Simulation summary

r²SCAN+rVV10 gives Lu-doped wurtzite GaN with Lu on 25% of cation sites (unstressed, one Ga36Lu12N48 SQS, uniform polarity inversion across the flat-layer hexagonal state) an average relative displacement of anions and cations on polarization reversal of 1.212 Å and a path-averaged dynamical charge of the anion of -3.00 e. ωB97M-V//ωB97X-D3(BJ) predicts that gaseous Sn(allyl)Cl2 (name: (allyl)dichlorotin) (remark: not checked against measurements) has a first adiabatic ionization energy (cation relaxes to a rearranged structure) of 7.12 eV. HSE06 on r²SCAN geometries predicts that an In atom (neighbours O at 2.04, 2.06, 2.13, 2.18 and 2.31 Å; nearest metal Ga at 2.92 Å; 4.5 Å from the defect) at an O vacancy (charge +1; the missing O was bonded to 1 In and 3 Zn; nearest metals In at 2.1 Å, Zn at 2.1 Å, Zn at 2.4 Å, Zn at 3.0 Å and Zn at 3.1 Å) in low-density amorphous structure of InGaZnO4 at 4.75 grams per cubic centimetre (remark: a learned potential made the glass; it may ionize in a larger cell; this form is never the stable one in HSE06) has a s-orbital spin population in the atom's PAW sphere of 0.009 electrons, an atomic p spin population (PAW sphere) of 0.003 electrons and a d-projected spin population within the atomic PAW sphere of 0.000 electrons. r²SCAN+rVV10//rev-vdW-DF2 gives transfer of one Cl atom from adsorbed cyclo[CH(SiCl3)CHCHCHCH] to the surface, giving cyclo[CH(SiCl2)CHCHCHCH]*, on the silicon-terminated (10-12) facet of TaSi2 (remark: not checked against measurements) a reaction energy for separately adsorbed reactants and products of -0.95 eV. DFT-r2SCAN gives RuAl (CsCl prototype), Σ5 (310)[001] symmetric tilt GB, Co on Ru site (solute coverage of one atom per 0.84 nm²) (remark: not checked against measurements) a solute segregation energy to the energetically preferred site from a substitutional site in bulk RuAl (negative if bound) of -0.14 eV. r²SCAN+rVV10//rev-vdW-DF2 gives Mo(CH3)F4_ads on molybdenum (110) (remark: the same calculation in rev-vdW-DF2 missed its lab check; some starts fell apart, so it may be short-lived) an E_form using solid Mo and CH4, HF and H2 gases as references of -3.85 eV. r²SCAN+rVV10 predicts that the Ca4Zr3O10 member of the Ruddlesden-Popper homologous series (fully relaxed, space group P21/c, axes of the ideal Ruddlesden-Popper cell with a ≤ b) (remark: this method missed its lab check; the Ruddlesden-Popper cell can't hold tilts that may lower it) has a frequency of the soft mode polarized along a of 211 cm⁻¹, a soft-mode frequency (E ∥ b) of 211 cm⁻¹, a polar soft-mode frequency ωSM along c of 93 cm⁻¹, a soft-mode fraction of the ionic dielectric tensor component ε_ion,aa of 0.11, a proportion of the ionic dielectric response along b arising from the soft phonon of 0.11 and a soft-mode dielectric strength normalised to the sum over all polar phonons (E ∥ c) of 0.10. r²SCAN+rVV10 predicts that the (101) surface of anatase TiO2, initially clean, following adsorption of 1.7 HCl nm⁻² (1.16 nm² surface cell) has a Q_Bader (mean, before modification) of surface O that ends up bonded to 1 added H of -1.04 e, a mean Bader charge of surface O bonded to 1 added H, after modification of -1.23 e, a mean interatomic distance, prior to modification, along the O–Ti back bonds that stay intact, for surface O binding 1 added H of 1.829 Å and an avg. O-Ti back bond length, modified surface, intact bonds, surface O with 1 added H of 1.990 Å. HISS predicts that N_O in amorphous In-Ga oxide (In:Ga = 1:1) (O site, d(Ga–O) = 1.84, 1.84 Å and d(In–O) = 2.18 Å in the defect-free cell) (remark: a learned potential made the glass; not checked against measurements, and a related check on crystals missed; a single hole may be bound too weakly; one site in one model) has a (0/-) charge transition level below the CBM of 0.65 eV and a (0/-) charge transition level above the VBM of 3.14 eV. r²SCAN+rVV10 gives a shorted capacitor of wurtzite Al0.67Sc0.33N (0001) between Ti-ended TiN(111) electrodes (8 cation planes thick, ordered alloy with zigzag chains of the rarer cation, at +1% biaxial strain, rock-salt TiN strained to fit the film, abrupt single-domain model, planes counted from the interface that the polarization points away from) (remark: not checked against measurements) a DOS at the Fermi level in cation layer 1 of 0.056 per eV per cation, a DOS at the Fermi level in cation layer 2 of 0.0077 per eV per cation, a DOS at the Fermi level in cation layer 3 of 0.00075 per eV per cation, a DOS at the Fermi level in cation layer 4 of 0.00010 per eV per cation, a DOS at the Fermi level in cation layer 5 of 0.00024 per eV per cation and a DOS at the Fermi level in cation layer 6 of 0.00097 per eV per cation. r²SCAN+rVV10 predicts that the reaction AcOH → OAc* + H* (by O-H scission; AcOH = acetic acid) on Cu2O(100) with 5.6 bridging OH per 100 Å² (model for the native oxide on copper) (1.43 nm² supercell) has a Bader net atomic charge of the reacting Cu at the saddle point of 0.69 e and a Bader net atomic charge of the reacting H at the saddle point of 0.65 e. r²SCAN+rVV10 predicts that the reaction Ga* + 3 F* + HCl(g) → Ga vacancy + GaF2Cl(g) + HF(g) at a top Ga atom (originally bonded to 5 F) on fivefold site on the (01-12) surface of GaF3 (2.01 nm² surface cell) (remark: this method missed its lab check on which materials etch) has an overall energy of reaction per atom etched of 4.34 eV.